HSE06 on r2SCAN+rVV10 geometries gives polar orthorhombic (Pca21) ZrO2 with Ca on 6.25% of the cation sites and compensating vacancies on 3.12% of the O sites (lattice-matched to the polar phase's (001) plane under -2% biaxial strain, own minimum-energy orientation, cation disorder from a single Zr30Ca2O62 SQS) (remark: not checked against measurements; the monoclinic phase is strongly distorted) a total energy referenced to the monoclinic film of 4.9 meV per formula unit.